Simulation summary

At the r²SCAN+rVV10 level, Sc3Bi2Sb (Immm) shows a nearest-neighbour Sc–Sb distance of 2.93 angstrom and a nearest-neighbour Sc–Bi distance of 2.97 angstrom.

At the r²SCAN level, Sc3InSe (P21/m) shows a nearest-neighbour Sc–Se distance of 2.76 angstrom and a nearest-neighbour Sc–In distance of 2.98 angstrom.

According to r²SCAN, NaCrAsO (Pmma) has a nearest-neighbour Cr–O distance of 1.87 angstrom, a nearest-neighbour Na–O distance of 2.20 angstrom and a nearest-neighbour Cr–As distance of 2.61 angstrom.

According to r²SCAN, Hf2PdAl (P4/nmm) has a nearest-neighbour Hf–Pd distance of 2.75 angstrom, a nearest-neighbour Pd–Al distance of 2.78 angstrom and a first-neighbor distance r(Hf–Hf) of 3.06 angstrom.